Calculated properties

reaction Ru(PhEt)(chd)(g) + 28 H2O(g) → Ru(s) + 14 CO2(g) + 37 H2(g), PhEt: ethylbenzene, chd: 1,3-cyclohexadiene | optB88-vdW//rev-vdW-DF2 (remark: this method missed its lab check, putting depositions too far uphill) | electronic energy change of the reaction, ΔE: 11.40 eV | reaction Gibbs energy at 200 °C with all gaseous species at partial pressures of 1 bar: -6.45 eV | reaction Gibbs energy at 300 °C with all gaseous species at partial pressures of 1 bar: -8.80 eV | reaction Gibbs energy at 400 °C with all gaseous species at partial pressures of 1 bar: -11.26 eV
gas-phase abstraction Al(CH3CH(CH3)O)(CH3)2 + F -> Al(CH3CH(CH2)O)(CH3)2 + HF | ωB97X-D3(BJ) | length of the first reactant's carbon–hydrogen bond undergoing reaction: 1.10 Å | Mayer bond order of the first reactant's reacting carbon–hydrogen bond: 0.97 | q_Hirshfeld(Al) in the first reactant: 0.61 e | Hirshfeld charge of the reaction-site C atom in the first reactant: -0.12 e
cubic BAs (F-43m), Zn migration by the interstitial mechanism, path: the lowest for long-range travel, charge +2 | r2SCAN (remark: not checked against measurements) | activation energy for migration under hydrostatic strain, volume change -1.5%: 1.475 eV | activation energy for migration under hydrostatic strain, volume change +1.5%: 1.401 eV | migration energy at -2% biaxial strain in the (001) plane for the most favorable orientation: 1.508 eV | migration energy at +2% biaxial strain in the (001) plane for the most favorable orientation: 1.356 eV | Em under [110] uniaxial stress at -1% strain (most favourable orientation): 1.426 eV | Em under [110] uniaxial stress at +1% strain (most favourable orientation): 1.391 eV
InP, interstitial H atom next to antisite P on the In sublattice, charge +1, C3v symmetry, local vibrational mode: the 2nd highest of 9 found about its light atoms, a bend or wag of H across its bond to P, 2-fold degenerate | HSE06 at r²SCAN's lattice (remark: further local modes may be missing) | harmonic vibrational frequency (64-site supercell, single k-point): 738 1/cm
amorphous Si3N4 functionalized with NH2 (4.3/nm²) and NH (4.3/nm²), etch step (*N)2(*NH)Si(NH2) + HF(g) + HF(g) → (*N)2(*NH)SiF + HF(g) + NH3(g) (HF replacing NH2, with a second HF as the proton's relay), at the Si that starts bonded to N at 1.71, N at 1.71, N at 1.81 and N at 1.85 Å, whose 1.71 Å bond breaks, 1.16 nm² cell | HSE06-D3(BJ)//r²SCAN+rVV10 (remark: one patch of a glass that a learned potential made; one site of one small amorphous model; the surface is metastable, as it has a lower form) | calculated pre-reaction bandgap of the thin slab with surface states: 4.34 eV | slab HOMO energy vs. vacuum before the reaction step: -5.17 eV | pre-reaction lowest unoccupied energy level of the slab with respect to vacuum: -0.83 eV
BaTiO3 (perovskite, 8 f.u.) with 1 Al-for-Ti and 1 Nb-for-Ti substitutions, lowest arrangement found, stress-free, space group Cm, pseudocubic axes a ≤ b ≤ c | r²SCAN+rVV10 (remark: not checked against measurements) | lattice parameter a: 3.994 Å | b: 3.994 Å | c: 4.004 Å | volume per formula unit: 63.85 Å3 | mean angle subtended at a shared anion by adjacent octahedral cations: 175.0 ° | maximum deviation of the cell angles from 90°: 0.1 °
zincblende SiGe, Mn substitutional on Si, an ordered alloy, charge 0, spin 3/2, about C3v symmetry, nucleus: Ge with 3 Si at 2.37 to 2.40 Å and 1 Mn at 2.51 Å, 2.51 Å from the atom with the most spin, mean of 3 alike | HSE06 (remark: may be spin-contaminated; sensitive to the k-mesh; the isotropic part lacks core polarization) | isotropic hyperfine coupling A_iso of the ⁷³Ge nucleus: 15.3 MHz | ⁷³Ge axial hyperfine parameter b (defined by A∥ = a + 2b): 4.19 MHz
vapor-phase ligand metathesis of Ga(C2H5)3 with GeH4 giving GaH(C2H5)2 and GeH3CH2CH3 | ωB97M-V//ωB97X-D3(BJ) (remark: not checked against measurements) | activation enthalpy at 298 K relative to the separated reactants on the singlet surface: 124.8 kJ/mol